{"compound": "Sr₆Mn₂Fe₂O₁₃", "space_group": "P4/mmm", "method": "r2SCAN+U", "elastic shear modulus [GPa]": 76, "Young's modulus [GPa]": 192}